First-principles data

We ran vdW-DF3-opt2 on a (010)-oriented orthorhombic SrAg2GaSn surface (Imm2, no. 44) (d_slab = 4.5 Å) and found that its average DOS within approximately ±0.2 eV of the Fermi level is 0.586 states/eV per atom.
We ran DFT-LDA on the (110) surface of Y5Te (P4/mmm) (13.4 Å film) and found that its average DOS within approximately ±0.2 eV of the Fermi level is 1.399 states/eV per atom.
We ran r2SCAN+SOC on La2Sc (R32) and found that its average DOS within approximately ±0.2 eV of the Fermi level is 1.478 states/eV per atom.
When trigonal BaMgZn2Ga2 (P-3m1, no. 164) is calculated with MS-PBEl, the average DOS within approximately ±0.2 eV of the Fermi level is 0.429 states/eV per atom.
We ran hybrid DFT (HSE06) on the (010) surface of Sc5ZrSb6 (C2/m) (6.1 Å film) and found that its average DOS within approximately ±0.2 eV of the Fermi level is 0.501 states/eV per atom.
We ran hybrid DFT (HSE06) on a (110)-oriented tetragonal Sc4PdAg3 surface (P4/mmm, no. 123) (d_slab = 7.1 Å) and found that its average DOS within approximately ±0.2 eV of the Fermi level is 0.741 states/eV per atom.
We ran MVS on a (10-10)-oriented hexagonal ScAl2 surface (P63/mmc, no. 194) (d_slab = 4.6 Å) and found that its average DOS within approximately ±0.2 eV of the Fermi level is 0.496 states/eV per atom.
We ran SG4 on a two-dimensional (2D) nanosheet of monoclinic TaSn4S5Se5 (Cm, no. 8) (1L) and found that its average DOS within approximately ±0.2 eV of the Fermi level is 0.112 states/eV per atom.
When the (001) surface of NpAs (Fm-3m) (14.3 Å film) is calculated with DFT-LDA, the average DOS within approximately ±0.2 eV of the Fermi level is 4.286 states/eV per atom, the near-EF spin polarization is 92.96 % and the largest on-site spin moment is 3.631 μB.
We ran mBEEF on a (110)-oriented orthorhombic ScPt2Si surface (Cmcm, no. 63) (d_slab = 3.4 Å) (remark: doubtful) and found that its average DOS within approximately ±0.2 eV of the Fermi level is 0.423 states/eV per atom.
When a slab model of the (100) surface of zirconium monosulfide (ZrS) (~9 Å thick) is calculated with DFT (PBEsol), the average DOS within approximately ±0.2 eV of the Fermi level is 0.655 states/eV per atom.
We ran DFT (PBEsol) on a (10-10)-oriented hexagonal SrAu2In surface (P63/mmc, no. 194) (d_slab = 4.1 Å) and found that its average DOS within approximately ±0.2 eV of the Fermi level is 0.450 states/eV per atom.